DFT results

At the HSE level, ordered Na0.5Li0.5CaF3 (Cmc2_1, #36) shows a calculated minimum vertical gap between the valence and conduction bands of 8.74 eV.
At the HSE level, Li2InAlS4 (Pc) shows a calculated minimum vertical gap between the valence and conduction bands of 4.03 eV.
According to GGA-PBE, Ba2ScO3F (P4/nmm, #129) has a calculated minimum vertical gap between the valence and conduction bands of 3.79 eV.
At the r²SCAN level, Ba2Cu2CdS4 (P-4m2, #115) shows a calculated minimum vertical gap between the valence and conduction bands of 0.94 eV.
According to HSE, double perovskite Ba2LuNbO6 has a calculated minimum vertical gap between the valence and conduction bands of 4.59 eV, a density of 7.22 g/cm³ and an energy above the convex hull of competing phases of -73 meV atom⁻¹.
According to HSE, Rb2PdSe2 (Immm, #71) has a calculated minimum vertical gap between the valence and conduction bands of 2.45 eV.
At the r2SCAN+U level, MoP2O7 (P2_1, #4) shows a calculated minimum vertical gap between the valence and conduction bands of 1.72 eV.
According to r2SCAN+rVV10, ThTiI6 (R3) has a calculated minimum vertical gap between the valence and conduction bands of 0.87 eV.
At the HSE level, Ag3SI (R3) shows a calculated minimum vertical gap between the valence and conduction bands of 2.00 eV. As measured, Ag3SI (α, Im-3m) has an optical gap of 1.47 eV (298 K, quenched, photoacoustic spectroscopy).
At the r²SCAN level, CaVOS2 (P-1, #2) shows a calculated minimum vertical gap between the valence and conduction bands of 0.24 eV.
At the HSE level, Hf2RhIrBi2 (P-4m2, #115) shows a calculated minimum vertical gap between the valence and conduction bands of 0.53 eV.
According to HSE, LiTlO2 (R-3m, #166) has a calculated minimum vertical gap between the valence and conduction bands of 2.18 eV.
At the r²SCAN level, orthorhombic zinc silicon nitride shows a calculated minimum vertical gap between the valence and conduction bands of 4.15 eV.
At the HSEsol level, BaCu2TiSe4 (Ama2) shows a calculated minimum vertical gap between the valence and conduction bands of 2.08 eV, a density of 5.42 g/cm³ and an energy above the convex hull of competing phases of -21 meV atom⁻¹.
At the HSE level, CuBeGaSe3 (Cm, #8) shows a calculated minimum vertical gap between the valence and conduction bands of 1.79 eV, a density of 5.16 g/cm³ and an energy above the convex hull of competing phases of 28 meV atom⁻¹.
At the HSE level, ScOCl (scandium oxychloride) (Pmmn, #59) shows a calculated minimum vertical gap between the valence and conduction bands of 5.99 eV.
At the PBE0 level, Be3Sc2F12 (R-3c, #167) shows a calculated minimum vertical gap between the valence and conduction bands of 10.27 eV, a density of 2.22 g/cm³ and an energy above the convex hull of competing phases of 2 meV atom⁻¹.
According to HSEsol, Rb2SiAs2 (Ibam) has a calculated minimum vertical gap between the valence and conduction bands of 2.11 eV, a density of 3.68 g/cm³ and an energy above the convex hull of competing phases of -107 meV atom⁻¹.
According to r2SCAN+U+rVV10, CoMoCl6 (P1, #1) has a calculated minimum vertical gap between the valence and conduction bands of 0.97 eV.
At the r²SCAN level, K4Mn3H2S6 (C2, #5) shows a calculated minimum vertical gap between the valence and conduction bands of 2.42 eV.
At the HSE level, CsAlTe2 (C2/c, #15) shows a calculated minimum vertical gap between the valence and conduction bands of 3.09 eV.
According to HSE, LiSbS2 (C2/c, #15) has a calculated minimum vertical gap between the valence and conduction bands of 0.33 eV.
According to HSE, TlCdO2Cl (C2/m, #12) has a calculated minimum vertical gap between the valence and conduction bands of 1.80 eV and a density of 6.67 g/cm³.
According to r2SCAN+U, Cs2HgMnF6 (Fm-3m, #225) has a calculated minimum vertical gap between the valence and conduction bands of 1.21 eV.